{"compound": "tetragonal MgHgZn₂S₄ (magnesium mercury zinc sulfide)", "space_group": "I4̄, no. 82", "system": "(103) facet", "method": "r²SCAN", "E_surf [J/m^2]": 0.65}
{"compound": "BeMoO4", "space_group": "I-4", "system": "(123) surface", "method": "r²SCAN", "E_surf [J/m^2]": 0.44}
{"compound": "Ca3DyAlTi3O12", "space_group": "Pc", "system": "(111) surface", "method": "r²SCAN", "E_surf [J/m^2]": 1.44}
{"compound": "rhombohedral SrBiMnFeO₆", "space_group": "R3, no. 146", "system": "(21̄1̄3) facet", "method": "r2SCAN+U", "remark": "may be polar", "E_surf [J/m^2]": 1.21}